La-substituted Hf site in an a-HfO2 stack with TiN(001) electrodes on both sides and 5.2 more O per square nanometre, 2.9 Å from the electrode's outer plane at interface 1, at a site bonded to 1 N + 7 O, 8.6×10¹³ per cm²; DFT (PBEsol) (remark: one site in one model); number of Bader electrons that the electrode gains from the defect: -0.37; Bader charge of the La atom: 2.10 e
V_O in an o-phase Hf0.5Zr0.5O2 MIM capacitor (TiN(111) electrodes, 5.6 added O per nm²), 8.9 Å from the electrode's outer plane at interface 1, in the orthorhombic Hf0.5Zr0.5O2, at a site bonded to 2 Hf + 2 Zr, 6.3×10¹³ per cm²; LAK (remark: one site in one model); number of Bader electrons that the electrode gains from the defect: 0.01